Formula & Theory & Remark & Result \\
\hline
InGaSb₂(100) [zincblende (110)]/Cu₃NbSe₄(110) stack & r²SCAN+rVV10 & - & work of separation 0.600 J/m²; shortest distance across 2.47 Å; interface dipole 0.145 eV \\
Mo₃B₂(100)/TiGe₂(111) stack & r²SCAN+rVV10 & - & work of separation 3.64 J/m²; shortest distance across 2.21 Å; contact potential -0.601 eV \\
AgMg(110) on a WC-terminated W₂C(110) (ζ-Fe2N structure) substrate & r²SCAN+rVV10 & - & work of separation 2.43 J/m²; work of adhesion (at most twice the metal's surface energy) 2.18 J/m²; contact angle 0 degrees; spacing 1.84 Å \\
Al(111)/LuNbO₄(221̄) stack, lattice match 3 & r²SCAN+rVV10 & this method failed a lab check: work of separation & work of separation 0.849 J/m² \\